Computed values

When the reaction Ru(PhEt)(Et-chd) → Ru(PhEt)* + Et-chd* (Ru(PhEt)(Et-chd) = (1-ethyl-1,4-cyclohexadiene)(ethylbenzene)ruthenium) at a full inhibitor layer of ethanol (bound by EtOH → C2H5O* + ½ H2; 5.7 per nm²), less one molecule per cell, on bare Ru(0001) surface (lateral cell area: 1.57 nm²) is calculated with r2SCAN+rVV10 (remark: not checked against measurements; the inhibitors move aside, over an unknown barrier), the reaction energy to the adsorbed products, relative to the separated reactants is 0.61 eV.
When the CH3NH* fragmentation step giving CH3* + NH* on an Cu(111) slab is calculated with RPBE//rev-vdW-DF2 (remark: not checked against measurements), the Δ_rE for separately adsorbed species is 0.67 eV.
We ran rev-vdW-DF2//r2SCAN+rVV10 on the reaction [C2H3O2]* + Hf(NEtMe)4 → NEtMe* + [C2H3O2]Hf(NEtMe)3 (Hf(NEtMe)4 = tetrakis(ethylmethylamido)hafnium) at a full inhibitor layer of acetic acid (bound by AcOH + NH2* → C2H3O2* + NH3; 4.3 per nm²) on amorphous Si3N4 surface with 4.3 NH2 nm⁻² and 4.3 NH nm⁻² (lateral cell area: 1.16 nm²) (remark: not checked against measurements; its edge-sharing tetrahedra may be unusually reactive; one patch of a glass that a learned potential made; the slab has a lower form) and found that its reaction energy to the adsorbed products, relative to the separated reactants is -1.27 eV and its ΔE_rxn (separated reactants → separated products) is -0.63 eV.
We ran rev-vdW-DF2 on the reaction cyclo[C(CH2CH3)(O)CHCHCHCHCH]* → PhEt* + O* on Mo(321) (PhEt: ethylbenzene) (remark: not checked against measurements) and found that its Δ_rE for separately adsorbed species is -1.53 eV.
We ran r2SCAN+rVV10//rev-vdW-DF2 on the reaction Rh(EtCp)(CO)2* → Rh(EtCp)(CO)* + CO* on Rh(111) (remark: this method puts whole depositions too far uphill; the slab's lower magnetic state isn't used) and found that its Δ_rE for separately adsorbed species is -0.57 eV.
We ran r2SCAN+rVV10 on the reaction O-H* + AlMe2(OiPr) → O-AlMe2* + iPrOH (AlMe2(OiPr) = isopropoxodimethylaluminium) on amorphous SiO2 surface with an OH density of 4.1 nm⁻² (lateral cell area: 1.45 nm²) (remark: not checked against measurements; one patch of a glass that a learned potential made; the slab has a lower form) and found that its reaction energy to the adsorbed products, relative to the separated reactants is -2.08 eV, its ΔE_rxn (separated reactants → separated products) is -1.16 eV and its gaseous product desorption energy is 0.92 eV.
We ran r2SCAN+rVV10 on the reaction [C4H4N]* + MoCl5 → Cl* + [C4H4N]MoCl4 at a full inhibitor layer of pyrrole (bound by pyrrole + OH* → C4H4N* + H2O; 2.7 per nm²) on amorphous Al2O3 surface with an OH density of 7.2 nm⁻² (lateral cell area: 1.11 nm²) (remark: not checked against measurements; one patch of a glass that a learned potential made; the slab has a lower form) and found that its reaction energy to the adsorbed products, relative to the separated reactants is -0.03 eV and its ΔE_rxn (separated reactants → separated products) is 0.17 eV.
We ran ωB97M-V//r2SCAN+rVV10 on the reaction C6H5S* + H2O → PhSH + OH* at a full inhibitor layer of benzenethiol (bound by PhSH + OH* → C6H5S* + H2O; 4.2 per nm²) on amorphous HfO2 with 6.7 OH per nm² (1.19 nm² cell) (remark: r2SCAN+rVV10 missed its lab check on layers' densities and losses; one patch of a glass that a learned potential made) and found that its reaction energy to the adsorbed products, relative to the separated reactants is -0.72 eV, its ΔE_rxn (separated reactants → separated products) is 0.14 eV and its gaseous product desorption energy is 0.86 eV.
When the reaction NiCl* → Ni* + Cl* on Ni-terminated δ-Ni2Si(100) (axes b < a < c) is calculated with r2SCAN+rVV10//rev-vdW-DF2 (remark: this method puts whole depositions too far uphill), the Δ_rE for separately adsorbed species is 0.23 eV.
When the reaction Ru(tmm)(CO)3 → Ru(tmm)(CO)2* + CO* (Ru(tmm)(CO)3 = tricarbonyl(trimethylenemethane)ruthenium) on bare Ir(111) surface (lateral cell area: 1.02 nm²) is calculated with r2SCAN+rVV10 (remark: not checked against measurements), the reaction energy to the adsorbed products relative to the separated reactants (annealed surface) is -4.26 eV.
We ran rev-vdW-DF2 on the surface dissociation step CH3C(CH3)O* + * → CH3CCH3* + O* on N/Ti-terminated TiN(100) (remark: not checked against measurements) and found that its Δ_rE for separately adsorbed species is 0.43 eV.
When the reaction SiBrCl* → SiBr* + Cl* on Si/Ti-terminated C54-TiSi2(131) (axes a < b < c) is calculated with RPBE//rev-vdW-DF2 (remark: not checked against measurements), the Δ_rE for separately adsorbed species is 0.23 eV.